Computed values

crystal	space group	case	theory	result	expt.
Zn3SeTe2	I-4m2	+2.4% uniaxial strain along [001]	DFT (PBEsol)	cell length a 4.164 Å; unit-cell parameter c 18.11 Å; crystallographic density Dx 5.609 g/cc; average nearest-neighbour interatomic distance 2.552 Å; minimum distance from Zn to its nearest neighbors 2.490 Å; distance from zinc to the furthest atom in its first coordination sphere 2.615 Å	-
cubic CsTlCl3 (cesium thallium chloride)	Fm-3m	+1% uniaxial strain parallel to [111]	DFT (PBE)	calculated energy band gap 1.01 eV	unstrained CsTlCl3 (perovskite): optical gap = 2.5 eV (approximate)
monoclinic Ga2Al2GeO8	C2/m	-1% uniaxial strain parallel to [001]	DFT (PBEsol)	calculated energy band gap 3.06 eV	-
trigonal GeSi5	P3m1	under biaxial strain of +1.5% in the (0001) plane	GFN1-xTB (tight binding)	E_strained − E_unstrained 5.265 meV per atom; mean in-plane normal stress in the tension-positive convention 2.450 GPa	-